Calculated properties

r2SCAN+rVV10 gives a shorted capacitor of polar (Pca21) Hf0.5Zr0.5O2 (001) between V-ended VN(111) electrodes (8 cation planes thick, ordered alloy, rock-salt VN strained to fit the film, abrupt single-domain model, polarization counted from cubic fluorite, polarized from bottom to top, with one O moved from the film's outermost layer into the electrode at the top interface, one per 79 Å², neutral cell, planes counted from the interface that the polarization points away from) (remark: not checked against measurements; an electrode reconstructed; the vacancy moved or changed its form; the defect may be spread over several sites) a Fermi-level density of states of cation layer 7 of 0.0079 per eV per cation and a Fermi-level density of states of cation layer 8 of 0.14 per eV per cation.

r2SCAN+rVV10 predicts that a shorted MIM structure with cobalt-terminated CoAl(001) plates and a (001)-oriented P4mm PbZr0.5Ti0.5O3 insulator (16 cation planes thick, ending in (Zr,Ti)O2 below and PbO above, ordered alloy, CsCl-type CoAl strained to fit the film, abrupt single-domain model, polarized away from the top interface, planes counted from the interface that the polarization points away from) (remark: not checked against measurements) has a Fermi-level density of states of cation layer 7 of 1.4e-05 per eV per cation, a Fermi-level density of states of cation layer 8 of 1.1e-06 per eV per cation, a Fermi-level density of states of cation layer 9 of 1.8e-06 per eV per cation, a Fermi-level density of states of cation layer 10 of 1.3e-06 per eV per cation, a Fermi-level density of states of cation layer 11 of 8.4e-06 per eV per cation and a Fermi-level density of states of cation layer 12 of 5.8e-05 per eV per cation.

r2SCAN+rVV10 gives a short-circuited Cr(001)/PbZr0.5Ti0.5O3(001)/Cr(001) capacitor with a tetragonal P4mm film (17 cation planes thick, ending in PbO, ordered alloy, bcc Cr strained to fit the film, abrupt single-domain model, planes counted from the interface that the polarization points away from) (remark: not checked against measurements) a Fermi-level density of states of cation layer 7 of 0.00049 per eV per cation, a Fermi-level density of states of cation layer 8 of 0.00019 per eV per cation, a Fermi-level density of states of cation layer 9 of 9.3e-05 per eV per cation, a Fermi-level density of states of cation layer 10 of 7.9e-05 per eV per cation, a Fermi-level density of states of cation layer 11 of 7.3e-05 per eV per cation and a Fermi-level density of states of cation layer 12 of 9.8e-05 per eV per cation.

r2SCAN+rVV10 predicts that a zero-bias junction of w-Al0.75Y0.25N(0001) with Ta-terminated TaC(111) on both sides (TaC in the rock-salt structure constrained to the film's in-plane cell, ordered alloy 8 cationic layers thick with minority cations along zigzag chains, one domain, sharp interfaces, polarization directed away from the electrode next to the first layer) (remark: not checked against measurements; the electrode is strained by up to 6.2%) has a Fermi-level density of states of cation layer 7 of 0.013 per eV per cation and a Fermi-level density of states of cation layer 8 of 0.076 per eV per cation.

r2SCAN+rVV10 predicts that a polar Pca2_1 ZrO2(001) slab between the (110) faces of two tungsten electrodes shorted together (8 cation planes thick, bcc W strained to fit the film, abrupt single-domain model, polarization counted from cubic fluorite, with 1/2 O added and 1/2 H added for each outermost cation at its top interface, polarized away from the top interface, planes counted from the interface that the polarization points away from) (remark: not checked against measurements) has a Fermi-level density of states of cation layer 7 of 0.0077 per eV per cation and a Fermi-level density of states of cation layer 8 of 0.20 per eV per cation.

r2SCAN+rVV10 predicts that the TiN/o-Hf0.5Zr0.5O2/TiN stack in short circuit ((001)-oriented Pca2_1 film, Ti-terminated (111) electrodes) (8 cation planes thick, ordered alloy, rock-salt TiN strained to fit the film, abrupt single-domain model, polarization counted from cubic fluorite, with Ru in place of the metal of the electrode's first plane at its top interface, polarized toward the top interface, planes counted from the interface that the polarization points away from) (remark: not checked against measurements) has a Fermi-level density of states of cation layer 7 of 0.0017 per eV per cation and a Fermi-level density of states of cation layer 8 of 0.025 per eV per cation.

r2SCAN+rVV10 gives a zero-bias junction of w-Al0.67Sc0.33N(0001) with Ti-terminated TiN(111) on both sides (8 cation planes thick, ordered alloy with zigzag chains of the rarer cation, rock-salt TiN strained to fit the film, abrupt single-domain model, with Ta in place of the metal of the electrode's first plane at its top interface, polarized toward the top interface, planes counted from the interface that the polarization points away from) (remark: not checked against measurements; the electrode is strained by up to 5.6%) a Fermi-level density of states of cation layer 7 of 0.0072 per eV per cation and a Fermi-level density of states of cation layer 8 of 0.023 per eV per cation.